Relaxed structures from a DFT study of these cases:
- an As vacancy with added 2 F near the interface of Al2O3 on As-terminated GaAs(001)
- an As vacancy near the interface of Al2O3 on As-terminated GaAs(001)

They can include metastable forms and reference structures, such as a clean host or a free molecule. Learned potentials proposed many of the starting structures, and made any amorphous part.

A periodic cell (Al56As55F2Ga48H4O78, net moment 1 μB), relaxed in r2SCAN:
243
Lattice="11.3358 0 0 0 11.3358 0 -0.0883 -0.3394 31.3893" pbc="T T T"
As 9.66 3.433 0.055
As 3.677 3.518 0.273
As 1.131 6.524 0.271
As 7.539 7.237 0.295
As 1.112 0.508 0.42
As 10.316 10.046 0.505
H 0.076 5.468 0.552
As 4.933 10.142 0.736
As 6.626 0.588 0.913
Ga 8.609 5.252 1.38
Ga 11.279 2.486 1.56
Ga 5.447 2.674 1.734
Ga 2.748 5.284 1.677
Ga 0.018 8.138 1.735
Ga 5.954 8.171 1.867
Ga 2.89 11.073 1.875
Ga 8.635 10.911 2.033
As 7.134 3.961 3.001
As 4.286 6.742 3.04
As 1.374 3.856 3.138
As 9.899 6.685 3.085
As 10.002 1.158 3.245
As 1.51 9.504 3.183
As 4.237 1.18 3.306
As 7.202 9.537 3.439
Ga 8.5 2.564 4.539
Ga -0.003 5.316 4.518
Ga 5.711 5.331 4.466
Ga 2.908 8.098 4.571
Ga 0.079 10.98 4.566
Ga 2.787 2.557 4.653
Ga 8.625 8.049 4.678
Ga 5.694 11.04 4.658
As 1.443 1.062 6.039
As 7.146 1.123 6.014
As 9.925 3.941 5.998
As 4.304 3.954 5.982
As 1.457 6.703 5.975
As 7.102 6.69 6.01
As 4.275 9.569 6.009
As 10.017 9.563 6.018
Ga 0.014 2.503 7.388
Ga 5.709 2.523 7.398
Ga 2.884 5.337 7.402
Ga 8.527 5.32 7.433
Ga 0.092 8.155 7.405
Ga 5.719 8.163 7.386
Ga 2.877 10.993 7.433
Ga 8.573 11.004 7.392
As 4.31 1.092 8.831
As 9.976 1.088 8.837
As 1.462 3.904 8.811
As 4.303 6.762 8.818
As 9.967 6.764 8.817
As 7.135 9.585 8.808
As 7.124 3.904 8.856
As 1.473 9.571 8.857
Ga 2.887 2.506 10.233
Ga 8.572 2.507 10.244
Ga 0.051 5.341 10.198
Ga 5.703 5.34 10.221
Ga 2.909 8.166 10.239
Ga 8.549 8.18 10.221
Ga 0.06 11.01 10.244
Ga 5.731 11.002 10.228
As 1.494 6.724 11.633
As 7.133 6.737 11.646
As 1.501 1.076 11.664
As 7.171 1.073 11.65
As 4.288 3.958 11.662
As 9.974 3.97 11.653
As 4.307 9.587 11.665
As 9.949 9.598 11.652
Ga 5.761 2.537 12.986
Ga 0.096 2.56 12.998
Ga 5.698 8.121 13.029
Ga 0.064 8.155 12.969
Ga 2.855 5.332 13.123
Ga 8.554 5.379 13.094
Ga 2.918 11.001 13.109
Ga 8.57 11.016 13.109
As 4.411 1.137 14.423
As 10.02 1.2 14.418
As 1.401 9.554 14.443
As 1.482 3.862 14.539
As 7.176 3.887 14.515
As 10.067 6.764 14.476
As 7.056 9.539 14.481
As 4.256 6.837 14.569
Ga 5.349 4.976 15.643
Ga 8.87 8.492 15.697
Ga 0.187 -0.136 15.801
Ga 2.966 2.429 15.912
Ga 5.784 11.082 15.912
Ga 8.608 2.473 15.995
Ga 0.061 5.253 15.972
Ga 2.693 8.175 16.011
As 3.759 10.22 17.16
As 9.572 10.354 17.152
As 1.948 0.657 17.336
F 8.715 7.229 17.319
As 7.616 0.612 17.395
H 5.397 2.835 17.518
As 10.045 3.783 17.456
As 4.278 3.883 17.459
As 1.467 6.597 17.472
H 0.373 7.632 17.696
Al 8.937 5.749 18.17
F 7.155 5.877 18.615
Al 9.924 9.88 19.512
Al 4.163 10.339 19.564
O 9.536 6.097 19.768
O 10.821 8.351 19.943
O 5.281 0.409 20.074
O 8.276 10.136 20.142
O 4.942 8.965 20.233
O 2.459 10.455 20.176
Al 6.946 6.208 20.342
O 2.255 7.573 20.281
Al 7.157 0.154 20.402
O 2.618 2.012 20.36
Al 1.166 9.116 20.407
O -0.031 10.687 20.406
Al 1.366 0.621 20.506
O 5.16 6.187 20.502
O 8.082 1.709 20.585
O 0.138 2.005 20.612
O 5.342 3.265 20.575
Al 4.333 1.812 20.68
O 0.237 4.692 20.654
Al 1.496 5.971 20.717
Al 4.045 7.6 20.694
O 2.734 4.686 20.764
O 7.738 4.702 20.879
O 7.771 7.63 20.907
Al 1.409 3.322 20.985
Al 9.769 4.807 21.031
Al 9.615 7.469 21.032
Al 7.061 3.124 21.077
Al 4.433 4.718 21.241
Al 9.869 1.692 21.307
Al 7.761 9.198 21.856
O 9.555 3.28 22.096
O 9.542 8.969 22.148
O 0.991 9.085 22.175
O 7.143 10.919 22.176
O 9.797 6.115 22.251
O 1.61 0.638 22.362
O 4.313 1.599 22.443
O 3.748 7.671 22.443
Al 10.871 10.179 22.444
O 10.02 0.424 22.483
O 1.303 6.384 22.485
O 6.885 2.769 22.805
O 1.386 3.462 22.918
O 4.732 4.775 22.9
Al 2.055 7.931 22.989
Al 3.228 0.329 23.081
O 3.957 10.182 23.084
O 6.623 8.526 23.183
Al 4.872 8.786 23.262
Al 8.5 3.028 23.528
Al 1.26 1.84 23.676
Al 5.404 2.275 23.659
Al 1.264 5.107 23.718
Al 7.516 0.155 23.825
Al 9.51 5.94 23.968
O 11.172 10.38 24.225
O 8.587 1.512 24.339
O 8.457 4.514 24.404
O 5.978 0.76 24.481
O 8.7 7.396 24.471
O 2.664 1.117 24.56
Al 4.545 5.058 24.616
O 2.684 5.603 24.648
O 8.647 10.378 24.634
Al 10.001 0.4 24.709
O 11.219 1.816 24.714
O 11.067 5.383 24.693
O 2.002 8.478 24.666
Al 6.67 7.658 24.847
O 4.857 3.282 24.938
O 4.881 8.231 24.946
O 6.252 5.93 25.072
Al 9.066 8.846 25.414
Al 0.728 9.503 25.416
Al 3.432 8.962 25.812
Al 7.468 4.909 25.883
Al 5.573 0.249 26.138
O 4.18 10.542 26.077
Al 2.796 0.526 26.266
O 7.5 8.5 26.288
O 10.686 8.731 26.319
Al 2.691 5.999 26.431
O 1.824 10.349 26.422
Al -0.072 1.974 26.529
O 4.124 5.014 26.5
Al 10.792 5.124 26.534
O 10.249 0.482 26.589
O 8.967 5.642 26.638
Al 4.695 3.358 26.733
O 1.68 1.903 26.839
O 4.455 1.493 26.863
O 6.528 3.794 26.948
O 6.995 -0.009 27.005
O 10.548 3.478 27.017
O 1.099 5.595 27.016
O 3.123 7.661 26.982
Al 7.644 8.385 28.014
Al 11.075 8.678 28.163
Al 10.289 0.268 28.375
O 3.712 3.139 28.432
Al 8.807 5.668 28.43
O 7.37 6.713 28.492
Al 1.747 2.374 28.586
O 9.342 8.589 28.626
Al 6.931 0.127 28.721
O 11.176 1.757 28.7
Al 6.793 3.562 28.732
O 10.521 5.519 28.709
O 1.015 7.619 28.716
O 0.183 10.323 28.73
Al 4.431 1.392 28.778
Al 2.942 7.704 28.783
O 8.45 4.028 28.896
O 5.129 -0.234 29.03
O 2.66 0.862 28.999
O 6.221 1.928 29.005
Al 1.018 5.737 28.957
Al 10.517 3.532 29.09
O 2.889 5.883 29.067
O 8.754 -0.051 29.191
O 1.039 3.882 29.173
O 4.817 7.751 29.301
O 7.006 9.481 29.259
O 5.632 4.834 29.366
O 2.96 9.419 29.396
Al 3.884 4.485 29.636
Al 1.772 10.74 29.589
Al 4.805 9.516 29.736
Al 6.07 6.53 29.756
Al 8.698 9.633 30.053
H 6.913 0.445 30.849

A periodic cell (Al56As55F2Ga48H4O78, charge +1), relaxed in HSE06:
243
Lattice="11.3358 0 0 0 11.3358 0 -0.0883 -0.3394 31.3893" pbc="T T T"
As 9.629 3.474 0.039
As 3.632 3.514 0.277
As 1.113 6.51 0.261
As 7.572 7.348 0.291
As 0.874 0.405 0.387
H 0.054 5.461 0.552
As 10.351 10.038 0.559
As 4.877 10.162 0.75
As 6.577 0.587 0.92
Ga 8.609 5.311 1.371
Ga 11.192 2.547 1.606
Ga 5.41 2.693 1.737
Ga 2.73 5.29 1.68
Ga 0.064 8.085 1.789
Ga 5.93 8.19 1.872
Ga 2.78 11.036 1.878
Ga 8.603 10.957 2.074
As 7.109 3.992 2.975
As 4.269 6.752 3.033
As 1.348 3.871 3.144
As 9.871 6.7 3.102
As 1.47 9.496 3.234
As 4.16 1.182 3.267
As 9.974 1.184 3.277
As 7.176 9.554 3.444
Ga 8.449 2.599 4.548
Ga 5.69 5.339 4.469
Ga 11.306 5.323 4.537
Ga 2.907 8.092 4.595
Ga 0.042 10.993 4.605
Ga 5.641 11.059 4.64
Ga 2.754 2.565 4.661
Ga 8.593 8.064 4.697
As 7.099 1.139 6.001
As 4.278 3.963 5.977
As 9.894 3.951 6.006
As 1.433 6.709 5.983
As 7.073 6.696 6.014
As 4.255 9.581 6.015
As 9.981 9.572 6.035
As 1.419 1.073 6.053
Ga -0.015 2.512 7.403
Ga 5.678 2.536 7.407
Ga 2.861 5.34 7.413
Ga 8.5 5.332 7.448
Ga 0.069 8.164 7.419
Ga 5.697 8.172 7.398
Ga 2.855 11.001 7.448
Ga 8.531 11.022 7.397
As 4.287 1.101 8.838
As 9.943 1.095 8.841
As 1.438 3.909 8.818
As 4.28 6.768 8.822
As 9.944 6.772 8.824
As 7.109 9.596 8.813
As 7.099 3.911 8.861
As 1.452 9.578 8.865
Ga 2.863 2.511 10.247
Ga 0.029 5.348 10.209
Ga 5.681 5.346 10.232
Ga 8.529 8.191 10.232
Ga 5.708 11.011 10.24
Ga 8.547 2.516 10.256
Ga 2.889 8.171 10.251
Ga 0.035 11.018 10.252
As 1.474 6.727 11.639
As 1.479 1.079 11.673
As 7.152 1.077 11.658
As 4.268 3.963 11.67
As 9.952 3.975 11.662
As 7.117 6.742 11.651
As 4.287 9.594 11.672
As 9.929 9.606 11.66
Ga 5.743 2.542 12.996
Ga 0.074 2.564 13.009
Ga 5.684 8.128 13.035
Ga 0.047 8.16 12.977
Ga 2.836 5.337 13.134
Ga 8.538 5.386 13.108
Ga 2.901 11.007 13.123
Ga 8.552 11.024 13.122
As 4.398 1.14 14.435
As 10.003 1.203 14.435
As 1.467 3.861 14.549
As 7.163 3.885 14.523
As 10.057 6.767 14.488
As 7.046 9.543 14.487
As 1.387 9.555 14.452
As 4.238 6.844 14.568
Ga 5.325 4.975 15.639
Ga 8.86 8.497 15.707
Ga 0.178 -0.135 15.81
Ga 2.952 2.43 15.927
Ga 5.777 11.081 15.919
Ga 8.595 2.476 16.015
Ga 0.054 5.256 15.986
Ga 2.682 8.174 16.019
As 3.747 10.221 17.151
As 9.562 10.361 17.162
As 1.948 0.642 17.344
F 8.693 7.229 17.32
As 7.614 0.597 17.408
H 5.384 2.846 17.513
As 10.034 3.79 17.472
As 4.261 3.889 17.465
As 1.467 6.597 17.482
H 0.371 7.628 17.718
Al 8.93 5.759 18.181
F 7.15 5.897 18.643
Al 9.944 9.866 19.52
Al 4.176 10.292 19.551
O 9.551 6.103 19.773
O 10.847 8.344 19.947
O 5.301 0.36 20.06
O 8.297 10.108 20.149
O 4.941 8.908 20.21
O 2.468 10.423 20.155
O 2.647 1.997 20.332
O 2.285 7.544 20.305
Al 7.183 0.128 20.393
Al 6.982 6.193 20.375
Al 1.19 9.092 20.411
O -0.019 10.675 20.43
Al 1.398 0.601 20.492
O 5.387 3.218 20.532
O 8.132 1.675 20.565
Al 4.362 1.771 20.648
O 0.172 1.986 20.606
O 0.273 4.68 20.64
O 5.201 6.137 20.606
Al 1.53 5.948 20.73
Al 4.07 7.553 20.722
O 2.773 4.668 20.788
O 7.776 4.678 20.861
O 7.795 7.617 20.944
Al 7.113 3.091 21.032
Al 1.438 3.301 20.972
Al 9.802 4.801 21.018
Al 9.637 7.464 21.043
Al 9.905 1.678 21.302
Al 4.472 4.635 21.251
Al 7.791 9.196 21.878
O 9.59 3.272 22.073
O 9.572 8.964 22.153
O 1.019 9.067 22.174
O 7.167 10.913 22.171
O 1.659 0.622 22.343
O 9.827 6.101 22.251
O 4.335 1.594 22.408
Al 10.907 10.174 22.421
O 10.067 0.43 22.504
O 1.327 6.369 22.49
O 3.787 7.625 22.475
O 6.931 2.761 22.757
O 1.406 3.451 22.901
O 4.76 4.447 22.932
Al 2.084 7.918 22.982
Al 3.282 0.331 23.077
O 3.944 10.151 23.069
O 6.636 8.525 23.195
Al 4.889 8.781 23.277
Al 8.521 3.034 23.494
Al 1.288 1.824 23.632
Al 5.37 2.456 23.569
Al 1.277 5.086 23.706
Al 7.497 0.207 23.811
Al 9.524 5.934 23.966
O 11.187 10.367 24.209
O 8.612 1.531 24.32
O 5.969 0.848 24.438
O 8.461 4.512 24.386
O 2.682 1.128 24.54
O 8.714 7.39 24.47
Al 10.017 0.405 24.632
Al 4.553 5.003 24.64
O 2.723 5.566 24.62
O 8.644 10.403 24.608
O 11.253 1.817 24.674
O 11.083 5.366 24.691
O 2.018 8.449 24.662
Al 6.682 7.658 24.852
O 4.899 3.264 25.018
O 6.246 5.916 25.038
O 4.903 8.24 24.963
Al 9.077 8.868 25.373
Al 0.75 9.492 25.389
Al 3.442 8.986 25.804
Al 7.465 4.894 25.863
O 4.205 10.57 26.023
Al 5.578 0.311 26.083
Al 2.822 0.521 26.227
O 7.535 8.502 26.287
O 10.7 8.737 26.293
Al 2.708 6.016 26.396
O 1.871 10.319 26.392
Al -0.04 1.975 26.463
O 4.122 5.018 26.514
Al 10.809 5.113 26.529
O 10.28 0.504 26.554
O 8.969 5.61 26.617
Al 4.703 3.365 26.781
O 4.437 1.488 26.89
O 1.69 1.853 26.86
O 6.976 0.022 26.982
O 10.593 3.462 27.015
O 6.531 3.831 26.988
O 1.123 5.598 26.993
O 3.14 7.668 26.972
Al 7.69 8.399 28.011
Al 11.102 8.678 28.114
Al 10.314 0.297 28.323
Al 8.815 5.649 28.398
O 3.746 3.144 28.452
O 7.405 6.73 28.495
Al 1.72 2.351 28.599
O 9.39 8.597 28.626
Al 6.933 0.125 28.694
O 11.194 1.759 28.739
O 10.535 5.513 28.66
O 1.026 7.617 28.695
O 0.185 10.327 28.687
Al 4.434 1.386 28.785
Al 6.795 3.57 28.758
Al 2.947 7.703 28.765
O 8.458 4.028 28.904
Al 1.036 5.736 28.917
O 5.135 -0.243 29.038
O 6.224 1.928 29.017
O 2.652 0.88 29.099
Al 10.539 3.535 29.07
O 2.899 5.897 29.091
O 8.79 -0.007 29.159
O 1.055 3.888 29.163
O 4.829 7.782 29.304
O 7.093 9.518 29.255
O 5.649 4.861 29.425
O 2.936 9.418 29.394
Al 3.891 4.492 29.648
Al 1.744 10.731 29.57
Al 6.098 6.571 29.749
Al 4.751 9.533 29.752
Al 8.784 9.696 29.987
H 6.866 0.423 30.855

A periodic cell (Al56As55F2Ga48H4O78, net moment 1 μB), relaxed in HSE06:
243
Lattice="11.3358 0 0 0 11.3358 0 -0.0883 -0.3394 31.3893" pbc="T T T"
As 9.632 3.485 0.039
As 3.633 3.528 0.274
As 1.116 6.52 0.26
As 7.567 7.351 0.293
As 0.871 0.408 0.383
H 0.056 5.471 0.547
As 10.345 10.043 0.556
As 4.875 10.166 0.746
As 6.575 0.593 0.917
Ga 8.605 5.316 1.377
Ga 11.186 2.553 1.613
Ga 5.405 2.701 1.737
Ga 2.728 5.297 1.683
Ga 0.062 8.089 1.791
Ga 5.926 8.195 1.875
Ga 2.776 11.04 1.878
Ga 8.598 10.962 2.076
As 7.105 3.998 2.979
As 4.264 6.759 3.04
As 1.345 3.877 3.149
As 9.868 6.705 3.105
As 1.467 9.502 3.236
As 4.155 1.188 3.266
As 9.968 1.188 3.283
As 7.171 9.561 3.447
Ga 5.686 5.346 4.479
Ga 11.301 5.329 4.548
Ga 8.443 2.606 4.559
Ga 2.902 8.099 4.606
Ga 0.039 10.998 4.615
Ga 5.635 11.068 4.649
Ga 2.751 2.569 4.669
Ga 8.59 8.07 4.705
As 7.088 1.15 6.011
As 4.272 3.97 5.984
As 9.888 3.958 6.016
As 1.427 6.716 5.992
As 7.07 6.702 6.022
As 4.25 9.589 6.024
As 9.979 9.577 6.043
As 1.415 1.078 6.061
Ga 5.668 2.549 7.43
Ga 11.313 2.515 7.417
Ga 2.854 5.346 7.427
Ga 0.063 8.168 7.44
Ga 5.694 8.18 7.411
Ga 8.524 11.03 7.404
Ga 8.494 5.339 7.467
Ga 2.849 11.007 7.467
As 9.93 1.1 8.848
As 1.43 3.914 8.826
As 4.276 6.776 8.829
As 9.938 6.778 8.842
As 7.11 9.604 8.819
As 4.279 1.11 8.856
As 7.09 3.925 8.883
As 1.446 9.583 8.883
Ga 0.021 5.345 10.232
Ga 2.845 2.517 10.272
Ga 8.536 2.519 10.279
Ga 5.675 5.37 10.263
Ga 2.891 8.176 10.272
Ga 8.525 8.205 10.258
Ga 0.012 11.018 10.271
Ga 5.714 11.022 10.256
As 1.47 6.728 11.646
As 1.435 1.093 11.683
As 7.154 1.076 11.685
As 4.26 3.971 11.679
As 9.934 3.979 11.679
As 7.101 6.782 11.68
As 4.3 9.605 11.676
As 9.917 9.614 11.694
Ga 5.737 2.55 13.012
Ga 0.045 8.154 13
Ga 0.013 2.546 13.063
Ga 8.523 5.407 13.122
Ga 5.71 8.198 13.104
Ga 2.88 11.011 13.094
Ga 2.829 5.342 13.156
Ga 8.546 11.033 13.189
As 4.346 1.148 14.404
As 1.435 9.536 14.432
As 10.006 1.161 14.532
As 7.16 3.897 14.526
As 10.05 6.762 14.501
As 1.455 3.85 14.552
As 4.249 6.847 14.57
As 7.081 9.571 14.6
Ga 5.307 4.96 15.654
Ga 8.97 8.531 15.799
Ga 0.216 11.08 15.876
Ga 5.693 11.137 15.929
Ga 2.952 2.434 15.952
Ga 0.045 5.24 15.988
Ga 2.688 8.15 16.029
Ga 8.538 2.465 16.064
As 3.729 10.197 17.162
As 9.663 10.356 17.172
F 8.623 7.189 17.301
As 1.962 0.635 17.36
As 7.058 1.071 17.525
As 10.026 3.777 17.48
As 4.17 3.959 17.457
As 1.448 6.582 17.493
H 5.952 2.169 17.67
H 0.361 7.63 17.706
Al 8.913 5.739 18.172
F 7.133 5.856 18.648
Al 9.992 9.824 19.457
Al 4.181 10.277 19.556
O 9.527 6.103 19.766
O 10.884 8.305 19.991
O 5.275 0.338 20.08
O 8.331 10.109 20.113
O 4.958 8.905 20.235
O 2.479 10.412 20.166
Al 7.2 0.134 20.307
O 2.643 2 20.324
O 2.311 7.546 20.304
Al 6.995 6.185 20.372
Al 1.206 9.082 20.419
O -0.01 10.653 20.449
Al 1.401 0.592 20.462
O 5.387 3.21 20.525
O 8.157 1.676 20.559
Al 4.357 1.765 20.627
O 0.174 1.978 20.593
O 0.272 4.677 20.621
O 5.212 6.128 20.608
Al 1.529 5.952 20.684
Al 4.086 7.544 20.725
O 2.773 4.668 20.768
Al 1.437 3.299 20.947
O 7.78 4.668 20.872
O 7.795 7.617 20.939
Al 7.114 3.078 21.008
Al 9.801 4.794 20.998
Al 9.641 7.462 21.044
Al 4.471 4.626 21.232
Al 9.91 1.672 21.29
Al 7.799 9.216 21.834
O 9.607 3.269 22.069
O 7.175 10.925 22.125
O 9.83 6.091 22.241
O 9.568 8.962 22.157
O 1.038 9.064 22.185
O 1.661 0.619 22.327
O 4.328 1.595 22.396
Al 10.913 10.169 22.39
O 10.077 0.433 22.509
O 1.333 6.363 22.463
O 3.802 7.617 22.479
O 6.931 2.756 22.739
O 1.409 3.449 22.882
O 4.753 4.437 22.918
Al 2.095 7.904 22.972
Al 3.28 0.329 23.059
O 3.933 10.145 23.106
O 6.649 8.542 23.184
Al 4.901 8.786 23.263
Al 5.368 2.459 23.546
Al 8.521 3.035 23.471
Al 1.29 1.822 23.604
Al 1.279 5.083 23.675
Al 7.496 0.21 23.768
Al 9.527 5.928 23.948
O 11.183 10.356 24.192
O 8.609 1.534 24.302
O 5.97 0.844 24.418
O 8.463 4.508 24.375
O 2.682 1.131 24.526
O 8.717 7.382 24.463
Al 10.017 0.405 24.585
Al 4.555 5.001 24.62
O 2.721 5.563 24.602
O 8.638 10.41 24.588
O 11.257 1.817 24.651
O 11.087 5.361 24.675
O 2.022 8.427 24.66
Al 6.694 7.662 24.831
O 4.915 3.266 25.006
O 6.25 5.917 25.023
O 4.916 8.242 24.954
Al 9.083 8.876 25.343
Al 0.754 9.485 25.364
Al 7.467 4.894 25.846
Al 3.451 8.984 25.782
O 4.208 10.569 26.028
Al 5.583 0.312 26.062
Al 2.822 0.517 26.207
O 7.548 8.506 26.273
O 10.703 8.737 26.278
Al -0.038 1.975 26.43
Al 2.706 6.021 26.371
O 1.87 10.318 26.369
O 10.281 0.512 26.541
O 4.118 5.018 26.497
Al 10.815 5.108 26.505
O 8.976 5.602 26.608
Al 4.708 3.367 26.766
O 4.44 1.491 26.875
O 1.686 1.845 26.853
O 6.973 0.026 26.975
O 10.606 3.459 27.007
O 6.534 3.839 26.98
O 1.123 5.603 26.981
O 3.147 7.668 26.959
Al 7.702 8.403 27.995
Al 11.108 8.685 28.094
Al 10.318 0.306 28.307
O 3.758 3.148 28.442
Al 8.82 5.646 28.386
O 7.417 6.735 28.49
Al 1.709 2.345 28.591
O 9.4 8.604 28.616
Al 6.935 0.127 28.684
Al 6.796 3.574 28.748
O 10.538 5.51 28.663
O 1.028 7.621 28.68
Al 2.95 7.705 28.75
O 0.188 10.333 28.675
Al 4.436 1.389 28.767
O 11.194 1.762 28.753
O 8.46 4.027 28.897
Al 1.039 5.738 28.901
O 5.137 -0.239 29.037
O 6.227 1.93 29.008
O 8.795 0.001 29.149
O 2.654 0.885 29.095
Al 10.546 3.539 29.067
O 2.901 5.901 29.086
O 1.062 3.891 29.154
O 7.102 9.521 29.242
O 4.833 7.787 29.295
O 5.653 4.868 29.417
O 2.935 9.42 29.386
Al 3.895 4.496 29.637
Al 1.743 10.735 29.565
Al 6.104 6.578 29.741
Al 4.747 9.537 29.747
Al 8.792 9.704 29.972
H 6.873 0.419 30.854

A periodic cell (Al56As55F2Ga48H4O78, charge -1), relaxed in HSE06:
243
Lattice="11.3358 0 0 0 11.3358 0 -0.0883 -0.3394 31.3893" pbc="T T T"
As 9.636 3.486 0.038
As 3.638 3.543 0.266
As 1.127 6.531 0.26
As 7.556 7.338 0.299
As 0.871 0.402 0.381
H 0.062 5.479 0.524
As 10.34 10.038 0.551
As 4.87 10.158 0.74
As 6.568 0.588 0.919
Ga 8.596 5.305 1.385
Ga 11.18 2.547 1.62
Ga 5.397 2.697 1.743
Ga 2.722 5.294 1.691
Ga 0.057 8.079 1.801
Ga 5.917 8.184 1.879
Ga 2.771 11.028 1.882
Ga 8.592 10.954 2.079
As 7.099 3.984 2.994
As 4.258 6.75 3.056
As 9.861 6.694 3.115
As 1.341 3.867 3.157
As 1.46 9.493 3.247
As 4.149 1.177 3.273
As 9.963 1.176 3.291
As 7.165 9.549 3.452
Ga 5.679 5.332 4.499
Ga 8.436 2.588 4.579
Ga 11.294 5.314 4.564
Ga 2.892 8.086 4.627
Ga 0.031 10.985 4.633
Ga 2.743 2.554 4.684
Ga 8.58 8.057 4.718
Ga 5.629 11.053 4.664
As 7.081 1.131 6.032
As 9.883 3.94 6.036
As 4.263 3.953 6.003
As 1.419 6.699 6.013
As 7.066 6.686 6.041
As 4.245 9.573 6.043
As 1.409 1.062 6.08
As 9.971 9.56 6.059
Ga 11.307 2.495 7.448
Ga 5.686 8.159 7.442
Ga 8.516 11.006 7.434
Ga 5.657 2.529 7.456
Ga 2.845 5.325 7.459
Ga 8.487 5.319 7.495
Ga 0.051 8.148 7.467
Ga 2.842 10.988 7.496
As 4.271 1.089 8.884
As 9.924 1.075 8.876
As 1.422 3.889 8.86
As 7.078 3.903 8.906
As 4.27 6.751 8.86
As 9.93 6.755 8.872
As 1.439 9.559 8.907
As 7.104 9.578 8.851
Ga 2.839 2.491 10.32
Ga 8.521 2.492 10.31
Ga 0.011 5.32 10.275
Ga 5.663 5.339 10.309
Ga 2.882 8.15 10.311
Ga 8.512 8.171 10.304
Ga 0.008 10.99 10.31
Ga 5.706 10.998 10.293
As 1.427 1.062 11.725
As 7.142 1.054 11.719
As 4.251 3.941 11.73
As 9.908 3.954 11.707
As 1.475 6.69 11.684
As 7.086 6.75 11.728
As 4.289 9.584 11.708
As 9.915 9.58 11.728
Ga 0.047 8.113 13.039
Ga -0.002 2.534 13.094
Ga 5.73 2.518 13.077
Ga 2.824 5.312 13.234
Ga 8.491 5.354 13.188
Ga 5.674 8.161 13.155
Ga 2.881 10.986 13.154
Ga 8.539 11.006 13.222
As 4.332 1.128 14.476
As 10.066 6.698 14.532
As 1.449 9.475 14.477
As 10.008 1.129 14.559
As 1.462 3.777 14.594
As 7.11 3.87 14.608
As 4.269 6.787 14.645
As 7.079 9.534 14.619
Ga 5.225 4.871 15.844
Ga 8.983 8.488 15.793
Ga 0.229 11.037 15.891
Ga 0.062 5.157 16.041
Ga 5.687 11.087 15.966
Ga 8.516 2.415 16.092
Ga 3.007 2.456 16.093
Ga 2.689 8.069 16.099
As 3.721 10.143 17.197
As 9.662 10.322 17.152
F 8.575 7.166 17.276
As 1.955 0.591 17.396
As 9.987 3.735 17.524
As 7.051 1.014 17.565
As 3.963 4.061 17.601
As 1.336 6.577 17.59
H 0.228 7.635 17.625
H 5.961 2.088 17.736
Al 8.896 5.729 18.156
F 7.121 5.852 18.647
Al 10.021 9.822 19.432
Al 4.207 10.289 19.576
O 9.519 6.129 19.739
O 10.916 8.312 19.997
O 5.282 0.361 20.058
O 8.364 10.118 20.099
Al 7.225 0.155 20.229
O 2.513 10.44 20.193
O 2.644 2.033 20.303
O 2.36 7.604 20.294
O 5.002 8.947 20.305
Al 1.415 0.619 20.412
Al 7.013 6.198 20.364
Al 1.238 9.112 20.415
O 0.01 10.665 20.427
O 8.178 1.698 20.54
O 5.41 3.235 20.521
Al 1.524 5.991 20.541
Al 4.365 1.801 20.563
O 0.18 1.996 20.565
O 0.269 4.692 20.581
O 5.231 6.152 20.609
O 2.769 4.704 20.737
Al 4.117 7.569 20.733
Al 1.442 3.331 20.906
O 7.799 4.683 20.867
O 7.804 7.634 20.931
Al 7.129 3.093 20.987
Al 9.808 4.808 20.96
Al 9.653 7.479 21.027
Al 4.468 4.644 21.19
Al 9.921 1.693 21.265
Al 7.811 9.245 21.801
O 9.623 3.288 22.055
O 9.579 8.977 22.148
O 7.186 10.951 22.086
O 9.836 6.103 22.212
O 1.055 9.092 22.179
O 1.661 0.638 22.297
O 4.335 1.608 22.35
O 1.334 6.384 22.385
Al 10.926 10.187 22.359
O 10.088 0.452 22.489
O 3.82 7.628 22.485
O 6.941 2.775 22.721
O 1.413 3.469 22.844
O 4.743 4.438 22.886
Al 2.101 7.904 22.937
Al 3.282 0.351 23.015
O 3.918 10.162 23.148
O 6.661 8.574 23.174
Al 4.913 8.815 23.244
Al 8.529 3.055 23.445
Al 5.361 2.49 23.499
Al 1.298 1.846 23.563
Al 1.283 5.111 23.597
Al 7.497 0.235 23.727
Al 9.532 5.946 23.912
O 11.18 10.367 24.17
O 8.615 1.554 24.279
O 5.974 0.862 24.389
O 8.473 4.526 24.358
O 8.726 7.394 24.447
Al 10.021 0.423 24.541
O 2.692 1.162 24.493
O -0.068 1.832 24.618
Al 4.551 5.015 24.583
O 11.097 5.378 24.63
O 2.715 5.582 24.555
O 2.018 8.412 24.637
O 8.637 10.434 24.565
Al 6.698 7.685 24.811
O 4.928 8.266 24.94
O 4.933 3.286 24.979
O 6.254 5.937 25
Al 9.09 8.899 25.31
Al 0.76 9.487 25.324
Al 3.453 9.008 25.747
Al 7.473 4.915 25.821
Al 5.591 0.333 26.032
O 4.217 10.589 26.027
Al 2.829 0.531 26.167
Al 2.695 6.049 26.319
O 7.562 8.521 26.256
O 10.709 8.754 26.255
O 1.879 10.327 26.321
Al -0.026 1.991 26.389
Al 10.824 5.113 26.446
O 10.29 0.537 26.521
O 4.1 5.033 26.46
O 8.993 5.61 26.595
Al 4.71 3.39 26.736
O 1.691 1.848 26.836
O 4.449 1.514 26.851
O 3.148 7.686 26.932
O 6.974 0.048 26.959
O 10.63 3.475 26.981
O 6.536 3.867 26.962
O 1.116 5.63 26.954
Al 7.72 8.418 27.978
Al 11.12 8.708 28.064
Al 10.329 0.333 28.283
O 3.768 3.166 28.424
Al 8.835 5.651 28.372
O 7.437 6.75 28.485
Al 1.71 2.356 28.571
O 9.416 8.626 28.599
Al 6.94 0.144 28.666
Al 4.443 1.405 28.74
Al 6.799 3.59 28.726
O 10.544 5.514 28.688
O 1.032 7.637 28.659
Al 2.956 7.719 28.721
O 0.2 10.356 28.652
O 11.202 1.784 28.755
O 8.466 4.032 28.881
Al 1.043 5.754 28.874
O 5.144 -0.223 29.031
O 6.234 1.946 28.991
O 8.806 0.026 29.128
O 2.66 0.902 29.086
Al 10.56 3.559 29.065
O 1.079 3.908 29.135
O 2.903 5.92 29.074
O 7.121 9.538 29.225
O 4.844 7.805 29.274
O 5.656 4.885 29.397
O 2.939 9.434 29.366
Al 3.897 4.511 29.621
Al 1.75 10.752 29.553
Al 6.113 6.592 29.726
Al 4.747 9.552 29.734
Al 8.811 9.732 29.947
H 6.868 0.414 30.856
